First-principles data

Within PET-OMat-S (machine-learned potential), Sc2AlGaN4 (Pmmm) is found to have a shear modulus (Hill average) of 146.0 GPa, a Young's modulus (Hill average) of 352.2 GPa, a Poisson's ratio (Hill average) of 0.206, a longitudinal speed of sound in a polycrystal of 9.073 km/s, a transverse speed of sound in a polycrystal of 5.519 km/s and an elastic Debye temperature of 828.7 K.
MoReSe4 (P-6m2) was studied in rev-vdW-DF2, where its density of states within about 0.2 eV of the Fermi level equals 0.592 states/eV per atom, its spin polarisation near the Fermi level equals 9.98 % and its largest spin moment on one atom equals 0.285 μB.
A 2D sheet of WS2 (+4.5% uniaxial strain along the shortest lattice vector) was studied in Stillinger-Weber (force field), where its energy relative to the unstrained cell equals 20.42 meV/atom and its uniaxial stress, positive in tension equals 4.988 N/m.
Within PET-OMAD-S (machine-learned potential), Ta2CN (P3m1) is found to have a formation energy of -0.46 eV per atom.
Within PBEsol, TaVNb2O10 (Cm) is found to have a formation energy of -2.65 eV per atom.
TaNbW2 (F-43m) (external pressure of 12 GPa) was studied in r2SCAN, where its density of states within about 0.2 eV of the Fermi level equals 0.633 states/eV per atom and its mean Fermi velocity equals 7.386 10⁵ m/s.
Zr4C3N (R-3m) (+1.6% equibiaxial strain in (10-10), other strain components zero) was studied in PBE, where its density of states within about 0.2 eV of the Fermi level equals 0.171 states/eV per atom, its energy relative to the unstrained cell equals 10.94 meV/atom and its mean in-plane stress, positive in tension equals 8.363 GPa.
Within LDA, a 2D sheet of PdNb2Te6 is found to have a work function of 4.98 eV.
Within PBEsol, La3Sc (Imm2) (+1.2% strain applied along the [010] axis) is found to have a mean Fermi velocity of 2.154 10⁵ m/s, an energy relative to the unstrained cell of 0.535 meV/atom and a uniaxial stress, positive in tension of 0.573 GPa.
Within PBEsol, TiTaCoAl3 (Amm2) ((010)-plane biaxial strain: +2.25%) is found to have a density of states within about 0.2 eV of the Fermi level of 0.486 states/eV per atom, an energy relative to the unstrained cell of 8.605 meV/atom and a mean in-plane stress, positive in tension of 4.140 GPa.
Rb2Fe3GeF12 (C2/m) was studied in r2SCAN, where its largest spin moment on one atom equals 3.700 μB.
Pb2ZrTiO6 (I4mm) ((100)-plane biaxial strain: +1%) was studied in PBEsol, where its energy relative to the unstrained cell equals 1.517 meV/atom and its mean in-plane stress, positive in tension equals 2.072 GPa.